With r²SCAN+rVV10, we obtain for Rb3NdTb2Se6 (space group C2/m) an energy spacing of the two uppermost valence bands of 0.00 eV.
With r²SCAN+rVV10, we obtain for Cs₃LaHo₂Se₆ (space group C2/m, monoclinic) an energy spacing of the two uppermost valence bands of 0.00 eV.
Calculations on PtP2S6 (space group R3) with r²SCAN+rVV10 yield an energy spacing of the two uppermost valence bands of 0.01 eV.
Calculations on Tl₂Ag₂HgF₆ (space group C2/m, monoclinic) with r2SCAN yield an energy spacing of the two uppermost valence bands of 0.17 eV.
With r²SCAN+rVV10, we obtain for C₆H₂Br₂N₂O (space group P2₁2₁2₁, orthorhombic) an energy spacing of the two uppermost valence bands of 0.00 eV.
With r2SCAN, we obtain for HoAgSe₂ (space group I4₁md, tetragonal) an energy spacing of the two uppermost valence bands of 0.00 eV.
Calculations on RbTaWO₆ (space group Imma, orthorhombic) with r2SCAN yield an energy spacing of the two uppermost valence bands of 0.00 eV.
Calculations on Zr₃TiO₈ (space group I4̄2m, tetragonal) with r2SCAN yield an energy spacing of the two uppermost valence bands of 0.00 eV.
With r2SCAN, we obtain for ZnH2P2O7 (space group C2/c) an energy spacing of the two uppermost valence bands of 0.00 eV.
Calculations on Rb2HfBr2Cl4 (space group I4/mmm) with r²SCAN+rVV10 yield an energy spacing of the two uppermost valence bands of 0.00 eV.
Calculations on RbKAu₂S₂ (space group Amm2, orthorhombic) with r²SCAN+rVV10 yield an energy spacing of the two uppermost valence bands of 0.78 eV.
With r²SCAN+rVV10, we obtain for C₉H₈S₃ (space group P2₁2₁2₁, orthorhombic) an energy spacing of the two uppermost valence bands of 0.00 eV.
With r2SCAN, we obtain for cubic rubidium hexafluorotitanate(IV) an energy spacing of the two uppermost valence bands of 0.00 eV.
With r²SCAN+rVV10, we obtain for C4H8Cd3N6O10S2 (space group P21/c) an energy spacing of the two uppermost valence bands of 0.00 eV.
With r2SCAN, we obtain for AcBiCd2O6 (space group R3) an energy spacing of the two uppermost valence bands of 0.00 eV.
Calculations on TbZn3As3 (space group P63/mmc) with r2SCAN yield an energy spacing of the two uppermost valence bands of 0.00 eV.
Calculations on ZnSnF₆ (zinc hexafluorostannate) (space group P3̄1c, trigonal) with r2SCAN yield an energy spacing of the two uppermost valence bands of 0.00 eV.
Calculations on BaHfS₃ (barium hafnium sulfide) (space group Pnma, orthorhombic) with r2SCAN yield an energy spacing of the two uppermost valence bands of 0.00 eV.
With r²SCAN+rVV10, we obtain for C₂₃H₂₈N₂O₅ (space group C2, monoclinic) an energy spacing of the two uppermost valence bands of 0.20 eV.
With r2SCAN, we obtain for Rb2Ti3O7 (space group P21/m) an energy spacing of the two uppermost valence bands of 0.00 eV.
With r2SCAN, we obtain for Cd2ScNbO6 (space group P21/c) an energy spacing of the two uppermost valence bands of 0.00 eV.
With r2SCAN, we obtain for La₂(CN₂)NCl (space group Cmmm, orthorhombic) an energy spacing of the two uppermost valence bands of 0.34 eV.
Calculations on K₄AuBr₃ (space group Cmmm, orthorhombic) with r²SCAN+rVV10 yield an energy spacing of the two uppermost valence bands of 0.89 eV.
Calculations on LaYCrN₄ (space group P2₁/m, monoclinic) with r2SCAN yield an energy spacing of the two uppermost valence bands of 0.34 eV.
Calculations on Nd₂GeCl₂ (space group P3̄m1, trigonal) with r²SCAN+rVV10 yield an energy spacing of the two uppermost valence bands of 0.00 eV.
With r²SCAN+rVV10, we obtain for Ba₄Ga₂Te₂S₅ (space group P4/mbm, tetragonal) an energy spacing of the two uppermost valence bands of 0.00 eV.
With r2SCAN, we obtain for BaMgSi (space group Pnma, orthorhombic) an energy spacing of the two uppermost valence bands of 0.00 eV.
With r²SCAN+rVV10, we obtain for MgCd₄Se₅ (space group I4̄, tetragonal) an energy spacing of the two uppermost valence bands of 0.00 eV.
With r²SCAN+U, we obtain for CoIn(BO₃)₂ (space group R3̄, rhombohedral) an energy spacing of the two uppermost valence bands of 0.10 eV.
With r2SCAN, we obtain for Na₄U₃RuN₈ (space group R3̄m, rhombohedral) an energy spacing of the two uppermost valence bands of 0.16 eV.
With r²SCAN+rVV10, we obtain for C₁₈H₉F₄NO₂ (space group P1̄, triclinic) an energy spacing of the two uppermost valence bands of 0.25 eV.
Calculations on Cs₂CuH₃ (space group P6₃/mmc, hexagonal) with r²SCAN+rVV10 yield an energy spacing of the two uppermost valence bands of 0.18 eV.